Calculated properties

## clean InP(110) slab, band of the P-Si stretch of Si bonded to three C and P (one mode per cell) at the reacting site after the step SiMe3(NMe2) → SiMe3* + NMe2*, in-plane cell area of 1.5 nm²
DFT (PBEsol) results
remark: not checked against measurements; the product may have lower forms
IR intensity per cell with the field normal to the surface: 6.6 km/mol

## reaction Rh(C2H4)2(Cp)* → Rh(cyclo[CCHCHCHCH])(C2H4)2* + H* on Rh(211) precovered with 1.7 (Cp) per nm², in-plane cell area 1.78 nm²
optB88-vdW//rev-vdW-DF2 results
remark: the same calculation in rev-vdW-DF2 missed its lab check on clean surfaces' barriers; the layer rearranges into a higher form than its reference, and a lower one may exist; the search may have missed a lower arrangement of the layer; the clean surface was searched harder than the layer; the clean surface's value is doubtful
transition-state energy relative to that on the clean surface, both referenced to the gas phase: 0.73 eV

## IrO2(100)(O-terminated)/Hf0.5Zr0.5O2(001)/IrO2(100)(O-terminated) supercell in short circuit, with Hf0.5Zr0.5O2 in the monoclinic P21/c phase, 8 cation planes thick, ordered alloy, clamped to the polar phase's lattice, twofold axis a along the polar phase's long axis, rutile IrO2 strained to fit the film, abrupt single-domain model
r2SCAN+rVV10 results
remark: not checked against measurements; the reference film became distorted at an interface
energy relative to the same capacitor with the film in the polar phase: 10 meV per formula unit
two-interface and field contribution to the energy versus the polar capacitor: 0.43 J/m2

## non-crystalline InGaZnO4 formed by cooling at 270 kelvin per picosecond, O atom (neighbours Zn at 1.94 Å (which has 4 O), Zn at 2.05 Å (4 O), In at 2.07 Å (5 O), Zn at 2.13 Å (4 O); 1.94 Å from the defect) at an O vacancy (charge +2; the missing O was bonded to 1 In, 1 Ga and 1 Zn; nearest metals Zn at 1.9 Å, In at 2.2 Å, Zn at 2.5 Å, Ga at 3.1 Å and Zn at 3.4 Å), spectrum broadened by 1 eV, photon energies calibrated using the experimental ZnO peak
r2SCAN with half a core hole results
remark: not checked against measurements; a learned potential made the glass; includes a lasting rearrangement of the glass
σ_peak (O K-edge absorption, 1st of 4 peaks): 1.16 Mb
oxygen K-edge photoabsorption cross section at peak 2 of 4: 0.68 Mb
O K-edge absorption cross section at the 3rd of 4 peaks: 0.73 Mb
maximum cross-section of the 4th of 4 peaks in the O K-edge absorption spectrum: 0.56 Mb

## amorphous In-Zn oxide (In:Zn = 2:1), In atom (with a share of the trapped electrons; neighbours O at 2.12, 2.16, 2.24 and 2.26 Å; nearest metal In at 2.92 Å; 2.81 Å from the defect) at interstitial H (charge -1; as a hydroxyl; nearest metals Zn at 2.5 Å, Zn at 2.6 Å, Zn at 2.6 Å, In at 2.7 Å and In at 2.8 Å)
DFT (r2SCAN) results
remark: such values missed their lab check, which had only other elements; a learned potential made the glass; it may ionize in a larger cell; metals trap two of the electrons, and in HSE06 such forms are almost never as stable as charge +1; the sign means little, as η is near 1
¹¹⁵In quadrupolar coupling constant C_Q: -219 MHz
ηQ: 0.96

## clean TiN(100), ordered monolayer of the phosphonic acid C12H24F3O3P (R-PO(OH)2 → RPO3H* + ½ H2, R = 12,12,12-trifluorododecyl), grafting density 3.74 molecules/nm², 1 per simulation cell
optB88-vdW on rev-vdW-DF2 geometries results
remark: this kind of calculation missed its lab check; such changes were mostly too negative; noisy by about 0.05 eV
work function difference (coated minus uncoated): 1.27 eV

## dissociation of adsorbed SiH2OH into adsorbed SiHOH and H on Ru(10-11)
rev-vdW-DF2 results
imaginary frequency of the transition state (magnitude, rigid slab): 120 cm^-1
Bader charge on the adsorbate in the transition state (net): 0.26 e
change in forward activation energy on including zero-point energy: -0.02 eV

## corundum (Al2O3), substitutional H on the O site, defect charge -2, 1 unpaired spin, H shifted off its lattice site, akin to an interstitial-vacancy complex, no phonon scattering by electrons or holes, 1E20 defects/cc, mean over crystal directions
HSE06 (partly with r2SCAN force constants) + T-matrix and Boltzmann transport results
remark: the same calculation in r2SCAN missed its lab check on dopants that give free carriers; the defect's scattering is probably a little low; leaves out scattering by the defect's spin or reorientation
300 K lattice thermal conductivity with phonon MFPs boundary-limited to 20 nm: 9.82 W/(m K)
300 K lattice thermal conductivity with phonon MFPs boundary-limited to 100 nm: 14.4 W/(m K)
300 K lattice thermal conductivity with phonon MFPs boundary-limited to 1000 nm: 20.2 W/(m K)

## second transition state in the aqueous cleavage of the Si-N bond of Si(NH2)2(OH)-NHSiH3 (a cluster model of silicon nitride) by water, 2 further explicit waters, in pure water, associative path; at this point: H transfer
ωB97M-V/SMD//B3LYP-D4 results
WBI of the Si–N bond to the leaving group: 0.49
net atomic charge of the silicon centre from intrinsic atomic orbitals: 1.77 e
intrinsic atomic orbital (IAO) charge of the departing nitrogen: -1.03 e

## second reaction intermediate of aqueous-phase cleavage of Ga(OH)F(H2O)-OGa(OH)2(H2O), a Ga2O3 cluster model, at the Ga-O bond by HF accompanied by H3O⁺, 3 further explicit waters, etchant at 1 mol/L, its parts already together, a path on which the metal first binds the new group; at this point: with the bond whole and a new group other than water on the metal
B3LYP-D4/C-PCM results
distance between the central Ga and the leaving O: 2.336 Å

## dissociation of adsorbed Si2Cl6 into adsorbed SiCl2SiCl3 and adsorbed Cl on the Si-terminated (011) surface of PtSi (b < a < c setting) precovered with 15.8 Si per nm², in-plane cell area 1.58 nm²
harmonic transition-state theory on optB88-vdW//rev-vdW-DF2 results
remark: the same calculation in rev-vdW-DF2 missed its lab check on clean surfaces' barriers; the search may have missed a lower arrangement of the layer; DFT didn't follow the whole path; may be too fast, as any rise to the separated fragments isn't counted
log10 of the rate constant of the forward reaction in s⁻¹ at 200 °C: 6.9
log10 of the rate constant of the forward reaction in s⁻¹ at 300 °C: 7.8
log10 of the rate constant of the forward reaction in s⁻¹ at 400 °C: 8.5
log10 of the reaction probability per gas-surface collision at 300 °C: -3.0

## ZrCl4 on H-terminated Ge(110), all top-layer Ge dangling bonds capped by H, adsorbed without dissociation, 0.74/nm²
r2SCAN+rVV10 results
shortest nonbonded Zr···H distance between adsorbate Zr and surface H: 2.78 Å
largest Zr-Cl bond length change upon adsorption: 0.011 Å

## Al5Y3O12 garnet, substitutional Fe on the Al site, 24d site, 4-fold O coordination, mean distance 1.77 Å
DFT (r2SCAN) results
nearest-neighbour Fe–O distance, charge state 0: 1.87 Å
off-centre displacement of the Fe atom at charge 0: 0.01 Å
nearest-neighbour Fe–O distance, charge state -1: 1.95 Å
off-centre displacement of the Fe atom at charge -1: 0.00 Å
nearest-neighbour Fe–O distance, charge state -2: 1.99 Å
off-centre displacement of the Fe atom at charge -2: 0.00 Å

## RuAl intermetallic (Pm-3m, No. 221), randomly placed In atoms on Ru sites, 6% of Ru sites, equivalent to 2.8 per 100 total lattice sites
LDA on PBEsol geometries results
DOS at EF: 0.71 states/(eV atom)

## Ta(CH3)3Cl2 + CH3OH → Ta(CH3O)(CH3)3Cl + HCl (gas-phase protonolysis)
ωB97X-D3(BJ) results
entropy of reaction at 298 K and 1 bar: -10.6 J/(mol K)
ΔZPE of reaction: -9.7 kJ mol⁻¹

## amorphous Ga-Zn oxide (Ga:Zn = 1:1), O atom (bonded to 1 Ga and 2 Zn; 3.27 Å from the defect) at an O vacancy (charge 0; the missing O was bonded to 2 Ga and 1 Zn; nearest metals Zn at 1.4 Å, Ga at 1.7 Å, Ga at 3.0 Å, Ga at 3.1 Å and Ga at 3.4 Å)
LAK on r2SCAN geometries results
remark: such values missed their lab check; a learned potential made the glass
¹⁷O quadrupole coupling constant (C_Q): 4.47 MHz

## amorphous HfO2 with 6.7 OH per nm², then modified (OH replaced by Cl: 3.3 per nm²), recoil ejection of Hf from the surface, kick along the outward normal to the Hf atom, which has 5 Hf-O and 2 Hf-Cl bonds to the surface and lies 3.39 Å below the highest atom, 1.19 nm² cell at 0 K
r2SCAN molecular dynamics results
remark: not checked against measurements; may be off, as the trajectory didn't conserve energy well; may be lower, as a weaker kick's trajectory was cut short; it passes close to another atom; a learned potential made the glass; from the kinematics of one elastic head-on hit from behind, so not a sputtering threshold
minimum incident He ion energy to reach the recoil threshold: 177 eV
minimum incident Ne ion energy to reach the recoil threshold: 41.5 eV
minimum incident Ar ion energy to reach the recoil threshold: 25.4 eV
minimum incident Kr ion energy to reach the recoil threshold: 17.4 eV
minimum incident Xe ion energy to reach the recoil threshold: 15.5 eV
minimum electron kinetic energy needed to reach the recoil threshold: 723 keV

## in-diffusion of F at Ru/Si-terminated CsCl-structured RuSi(110), weakest-bound F_ads of 7 per cell (9.6 atoms nm⁻²), starting in the first 2.15 Å below the surface and ending 2.15–4.3 Å below it, both at minimum-energy sites, coadsorbates staying on the surface
BEEF-vdW on rescaled rev-vdW-DF2 geometries results
remark: not checked against measurements; a host atom moved far off its site; metastable, as a structure with a displaced host atom lies over 1 eV lower; the saddle leads to a state with a displaced host atom; not the effective barrier, as the route passes a lower minimum that would trap the atom
saddle-point energy relative to the initial site, ZPE not included: 0.21 eV

## dried amorphous SiO2, with strained, exposed Si and 1.4 free OH per nm², C atom (bonded to 3 H and N; one of 6 alike) of intact adsorbed SiH(NMe2)3, coverage 0.69 per nm²
r2SCAN on r2SCAN+rVV10 geometries results
remark: one small patch, and a learned potential made the glass; the surface is metastable, as it has a lower form; at best metastable, as a reacted form is lower
ground-state q_Bader(C): 0.37 e
q_Bader(C) with the core hole (hole charge included): -0.73 e
gain in QTAIM electron population of the adsorbate due to the core hole (exaggerates the charge transfer): 0.07
max–min spread in initial-state C 1s chemical shifts among like atoms: 0.59 eV

## magnesium oxide MgO (Fm-3m, No. 225), Mg vacancy defect neighboring substitutional Ti on the Mg site, charge -1, spin 1/2, about Cs symmetry, nucleus: O with 5 Mg at 2.10 to 2.13 Å and 1 Ti at 2.17 Å, 2.17 Å from the atom with the most spin
r2SCAN on HSE06 geometries results
quadrupolar coupling constant χ of oxygen-17: -0.72 MHz
net spin within the atom's Voronoi cell: 0.018 electrons

## hafnium nitride HfN (Fm-3m, No. 225), vanadium diffusing interstitially
optB86b-vdW on r2SCAN geometries results
remark: not checked against measurements
migration barrier in all three dimensions: 0.80 eV
highest saddle-point energy along the V diffusion path relative to bulk V: 9.19 eV

## amorphous In-Ga mixed oxide with a molar In-to-Ga ratio of 1:1, In atom (neighbours O at 2.04, 2.14, 2.17 and 2.51 Å; H at 1.73 Å; nearest metal Ga at 3.22 Å; 1.73 Å from the defect) at an O vacancy holding two H (charge 0; as two H on metals; the missing O was bonded to 2 In and 1 Ga; nearest metals Ga at 1.7 Å, In at 2.2 Å, In at 2.2 Å, In at 3.6 Å and Ga at 3.7 Å)
r2SCAN ΔSCF results
remark: not checked against measurements; a learned potential made the glass
In 3d core-level binding energy shift relative to the In average in the defect-free film: -0.01 eV

## amorphous In-Zn oxide (In:Zn = 5:1), O atom (bonded to 3 In; to 4 In without the defect; 1.62 Å from the defect) at interstitial H (charge +1; as a hydroxyl; nearest metals Zn at 2.4 Å, In at 2.6 Å, In at 2.7 Å, In at 2.8 Å and Zn at 2.8 Å)
DFT (r2SCAN) results
remark: not checked against measurements; a learned potential made the glass; without the cell's charged background, about 0.2 eV higher per unit of positive charge; with the core hole its sign may differ
O 1s binding energy shift in the initial-state approximation, relative to the O mean in the pristine film: -0.04 eV
defect-induced initial-state shift in the O 1s binding energy of the same atom: -0.01 eV

## elementary step NH3(ads) + Br(ads) → NH2(ads) + HBr(ads) on ScSi(010) (Sc/Si termination, axes c < a < b)
RPBE//rev-vdW-DF2 results
remark: a lower minimum lies just before the saddle
ETS − EIS, with the reactants adsorbed separately as the initial state: 2.61 eV

## sinoite (Si2N2O), substitutional Co on the Si site, net magnetization 5 μB (q = 0), 4 μB (q = -1)
DFT (r2SCAN) results
remark: such energies were too low in their lab check
photon energy of vertical emission on electron capture at charge 0, if radiative: 3.76 eV
vertical optical transition energy for electron ionization at q = -1: 5.00 eV
vertical emission energy for radiative capture of a hole by the defect in charge state -1: 0.63 eV
vertical excitation energy from the VBM to the defect level, initial charge state 0: 1.87 eV

## gaseous Mo(CO)5(OH2), name: aquapentacarbonylmolybdenum
binary-encounter-Bethe (BEB) theory on G0W0 levels//ωB97X-D3(BJ) results
remark: not checked against measurements
Maxwellian electron-impact ionization rate coefficient at Te = 2 eV: 1.3e-15 m³/s
Maxwellian electron-impact ionization rate coefficient at Te = 3 eV: 7e-15 m³/s
Maxwellian electron-impact ionization rate coefficient at Te = 5 eV: 3.5e-14 m³/s
Maxwellian electron-impact ionization rate coefficient at Te = 10 eV: 1.6e-13 m³/s

## Co(CO)4(ads) → Co(CO)3(ads) + CO(ads) on CoAl(110) (Al/Co termination, Al precoverage 14.3 nm⁻²), in-plane cell area 0.91 nm²
rev-vdW-DF2 results
remark: this method missed its lab check on clean surfaces' barriers; the surface itself rearranges; no saddle was found on the path
energy of the highest point on the proposed path relative to the adsorbed reactant: 0.37 eV
peak energy of the proposed reaction pathway with respect to the gaseous reactant: -2.13 eV

## Cu (Fm-3m), interstitial C next to a vacancy of Cu
PBEsol + defect scattering theory results
dρ_0/dc (c → 0): 8.31 μΩ cm per at.%

## palladium silicide PdSi (Pnma, No. 62), free-standing 1.21 nm thick (010) film, 7-atomic-layer film with current flowing along [001] at 300 K
PBEsol on rescaled r2SCAN geometries results
remark: not checked against measurements
ballistic conductance per unit width: 6.08 G₀/nm
ballistic conductance per unit cross-sectional area: 0.392 ×10¹⁵ S/m²
ballistic conductance per unit area relative to bulk: 0.847
bulk-normalized conductivity (CRTA, same τ as bulk): 0.532

## TS4 for the aqueous cleavage of the Si-N bond in the Si(NH2)2(OH)-NHSiH3 cluster model of silicon nitride by HF, 6 further explicit waters, etchant at 1 mol/L, associative path; at this point: Si-F forms
B3LYP-D4/C-PCM results
distance between the central Si and the leaving N: 1.731 Å
imaginary-mode frequency νi (magnitude): 110 cm^-1
r(Si–F, forming): 2.540 Å
∠(incoming group···central atom–leaving group): 175 deg

## zinc telluride ZnTe (F-43m, No. 216), substitutional Pb on the Zn site
hybrid DFT (HSE06) results
remark: spin-orbit coupling matters here, and is left out
charge-state transition level (+/0) referenced to the VBM: 0.66 eV
charge-state transition level (+/0) under the CBM: 1.67 eV

## wurtzite AlN, H interstitial neighboring substitutional Ca on the Al site, charge 0, Cs symmetry, local vibrational mode: the 3rd highest of 3, a bend or wag of H across its bond to N
PBEsol at r2SCAN's lattice results
harmonic vibrational frequency: 975 cm^-1